We ran r²SCAN on an In atom (neighbours O at 2.06, 2.13, 2.14, 2.14 and 2.31 Å; nearest metal Zn at 2.96 Å; 2.16 Å from the defect) at an O vacancy (charge +1; the missing O was bonded to 3 In; nearest metals In at 2.1 Å, In at 2.2 Å, In at 2.3 Å, Zn at 2.9 Å and Ga at 3.4 Å) in amorphous InGaZnO4 (cooled at 3 K/ps) (remark: a learned potential made the glass; this form is never the stable one in HSE06) and found that its s-orbital spin population in the atom's PAW sphere is 0.022 electrons, its p-orbital spin population in the atom's PAW sphere is 0.022 electrons and its d spin density integrated over the atom's PAW sphere is 0.010 electrons.